At the BEEF-vdW level, Pb at the Ag position (PbAg) in Ag4 S1 Se1 (P4mm, No. 99) (1 in every 16 substituted) shows a substitution energy E_sub of 0.64 eV. According to DFT-PBEsol, the (110) In1 Zn1 Zr2 surface (P4/mmm, No. 123) (6.4 Å slab) (remark: doubtful) has an average DOS within approximately ±0.2 eV of the Fermi level of 1.089 states/eV per atom. According to hybrid DFT (HSE06), Sr at the Cd position (SrCd) in stannite-type Cu₂CdSnTe₄ (1 in every 4 substituted) (remark: doubtful) has a substitution energy E_sub of -1.58 eV. According to DFT-PBEsol, the (110) Hg1 S1 Se1 Zn1 surface (P222₁, No. 17) (16.3 Å slab) has a VBM depth below vacuum of 5.55 eV. According to DFT-PBEsol, ZrMo2SiC4 (P3m1) (remark: without LO-TO splitting) has a highest Γ-point phonon frequency of 753 cm^-1. According to MACE-MPA-0 (machine-learned potential), a neutral Te-on-Pd antisite (site 1 of 2) in Pd3AuTe8 (C2/m) (36-atom cell, from the pure elements) has a formation energy E_f of 1.28 eV. According to DFT-PBEsol, the (100) Cr1 Rh3 surface (I4/mmm, No. 139) (7.5 Å slab) has a surface formation energy of 2.85 J m⁻². At the HISS level, Pb at the Sn position (PbSn) (next to 4 S and 2 Se) in a sheet of Hf1 S3 Se3 Sn2 (Pb doping level: 16.7%) shows a conduction band minimum below the vacuum level of 5.60 eV. According to DFT (r2SCAN), C4 Ta3 Ti1 (R-3m, No. 166) has a formation energy of -0.85 eV atom⁻¹. According to hybrid DFT (HSE06), Y7TaIr6Au2 (I4/mmm) (middle pair) (remark: doubtful: it includes the strain energy of another functional's geometry) has a pair association energy (negative favors association) of 0.046 eV. According to AM05, Hg at the Ga position (HgGa) (next to 5 Ga, 1 Sn and 6 Ti) in Ga5 Sn1 Ti4 (P4/m, No. 83) (1 in every 15 substituted) (remark: doubtful: it includes the strain energy of another functional's geometry) has a substitution energy E_sub of 0.89 eV. At the DFT-PBEsol level, the (110) surface of NdN (Fm-3m) (5.3 Å film) shows a surface formation energy of 1.63 J m⁻². According to rVV10, a neutral Ti antisite on the Hf site (TiHf) in Hf2 S2 Se4 Ti1 (P-3m1, No. 164) (36-atom supercell) (remark: doubtful: the average over energy may be far from the value at the Fermi level itself, and can even change the other way) has an average DOS within approximately ±0.4 eV of the Fermi level of 0.332 states/eV per atom. According to PET-OMat-S (machine-learned potential), Ir substituting for Cu in spinel GeCu2O4 (I41/amd) (1 in 8) has a substitution energy E_sub of 1.85 eV. According to optB88-vdW, S at the O position (SO) in Ba2 Ir1 O6 Zn1 (Fm-3m, No. 225) (S doping level: 16.7%) (remark: not the ground state) has a total spin magnetic moment of the cell of 2.994 Bohr magnetons and a highest spin moment of any atom of 1.312 Bohr magnetons. According to hybrid DFT (HSE06), the (100) O6 Ti2 V1 surface (Pnnm, No. 58) (9.3 Å slab) has a conduction band minimum below the vacuum level of 4.38 eV. According to PET-OMat-S (machine-learned potential), Al3 Ga2 In1 N12 Sc6 (P-1, No. 2) has a bulk modulus B0 of 201 GPa. According to MACE-MPA-0 (machine-learned potential), Al1 As2 B3 P2 (P3m1, No. 156) (remark: doubtful: it relaxed to a cell whose proportions differ from the given one's by over 8%) has a Hill-averaged shear modulus GH of 41.74 GPa, an isotropic Young's modulus in the Voigt–Reuss–Hill (VRH) scheme of 110.3 GPa, an elastic stiffness coefficient c11 of 148.3 GPa, an elastic stiffness coefficient c12 of 55.26 GPa, an elastic stiffness coefficient c13 of 86.09 GPa and an elastic stiffness coefficient c33 of 197.4 GPa. According to DFT (r2SCAN), the (001) Bi1 Mg6 Sn5 surface (Immm, No. 71) (21.7 Å slab) has a mean nearest-neighbor separation of 3.126 Å, a film thickness (nucleus to nucleus) of 19.35 Å and a smallest interatomic separation of 3.087 Å. According to HISS, the (001) Cl5 Cs2 Ir1 O1 surface (Cmcm, No. 63) (8.6 Å slab) has a calculated bandgap of 3.45 eV. At the SevenNet-l3i5 (machine-learned potential) level, Al5 Ir1 Rh4 (P4/mmm, No. 123) shows an elastic stiffness coefficient c44 of 84.72 GPa, a Poisson's ratio (Voigt–Reuss–Hill average) of 0.397, a polycrystalline longitudinal sound velocity of 5.431 km s⁻¹, a S-wave velocity of the polycrystalline material of 2.249 km s⁻¹ and a θD from the mean sound velocity of 316.9 K. According to DFT (r2SCAN), the (101) Au3 Ca1 Y2 surface (P4/mmm, No. 123) (10.1 Å slab) has a surface formation energy of 1.18 J m⁻². According to HSEsol, the (110) surface of AmP (Fm-3m) (8.0 Å film) (remark: doubtful: it includes the strain energy of another functional's geometry) has a surface formation energy of 1.03 J m⁻². According to optB86b-vdW, a (100) thin film of O2 Sr1 (t ≈ 10 Å, outermost O atoms replaced with Se) has a conduction band minimum below the vacuum level of 3.79 eV. At the DFT (LDA) level, In2 Pd4 Ti3 (P-3m1, No. 164) shows an average DOS within approximately ±0.2 eV of the Fermi level of 0.918 states/eV per atom and a highest spin moment of any atom of 0.000 Bohr magnetons. At the hybrid DFT (HSE06) level, a neutral N interstitial in SrCu3 (C2/m) (36-atom cell, Sr-rich) (remark: doubtful: it includes the strain energy of another functional's geometry) shows a formation energy E_f of 0.29 eV. At the DFT (r2SCAN) level, Pb at the Si position (PbSi) in O2 Si1 (P6₃22, No. 182) (1 in every 12 substituted) (remark: doubtful: the cell isn't fully relaxed) shows a substitution energy E_sub of 7.89 eV. At the PET-OMat-S+D3(BJ) (machine-learned potential) level, a nanosheet of Mo1 S2 Te2 W1 (Pm, No. 6) (1-layer) shows an energy of cleavage of 0.62 J m⁻². According to rMS-RPBEl, Cd at the In position (CdIn) in Ba5 In1 Pt2 (Fmmm, No. 69) (1 in every 4 substituted) has an average DOS within approximately ±0.4 eV of the Fermi level of 0.776 states/eV per atom. At the DFT-PBEsol level, a neutral vacant Si site (VSi) (next to 4 Ir) in Ir3 Si7 (Im-3m, No. 229) (supercell size: 40 atoms, chemical potential limit: Ir-rich) shows a formation energy E_f of 0.53 eV. At the HSE03 level, the (001) Ca2 Cd1 Sb2 surface (Pnma, No. 62) (8.7 Å slab) shows a calculated bandgap of 0.84 eV. According to DFT (r2SCAN), the (010) As1 Ru1 Sb1 surface (P2₁/c, No. 14) (6.4 Å slab) has a calculated bandgap of 0.24 eV.